Computed values

We ran r2SCAN meta-GGA on amorphous SiO2/HfO2 with an oxide layer of Yb (remark: a learned potential made the glass) and found that its change in threshold voltage is -0.272 V, its added thickness is 2.48 Å and its E_form per cation w.r.t. crystalline oxide is 0.145 eV.

When the AgNbO3/NaTaxSb1−xO3 (x = 0.25) heterojunction on a (001) GdScO3 substrate is calculated with a dielectric-dependent hybrid + SOC, the ΔE_v (AgNbO3 relative to NaTa0.25Sb0.75O3) is 1.30 eV, the theoretical bandgap of AgNbO3 is 2.27 eV and the theoretical bandgap of NaTa0.25Sb0.75O3 is 3.91 eV.

We ran r²SCAN+rVV10 on Fm-3m KF(100) on Fddd Sc2S3(001) and found that its work of separation per unit area is 0.678 J/m², its shortest interatomic distance across the interface is 2.00 Å and its interface dipole potential is -2.53 eV.

When the LaAlO3(10-14) (R-3c)/Sb2S3(100) (Pnma) heterojunction is calculated with r²SCAN+rVV10 with HSE06 band edges, the ΔE_v (LaAlO3 relative to Sb2S3) is -1.95 eV and the ΔE_c (LaAlO3 relative to Sb2S3) is 1.51 eV.

We ran r²SCAN+rVV10 on Y5C2Te3 (#187) and found that its cell volume per atom is 23.5 Å^3/atom.

We ran r2SCAN meta-GGA on Ta3N (#15) and found that its cell volume per atom is 14.8 Å^3/atom.

When ZrO2(001) (P42/nmc) covered by Au(111) (Fm-3m) is calculated with r²SCAN+rVV10 with HSE06 band edges (remark: this method failed a lab check: a barrier's change between two metals on one substrate), the E_c − E_F at the interface is 1.38 eV and the E_F − E_v at the interface is 4.32 eV. Experiment gives Au on ZrO2 a Schottky barrier for electrons of 3.5 eV (ALD film on (100) Si, internal photoemission).

We ran r²SCAN with HSE06 band edges on SiGe(110) contacted by CaSi and found that its E_c − E_F at the interface is 0.766 eV and its E_F − E_v at the interface is 0.268 eV.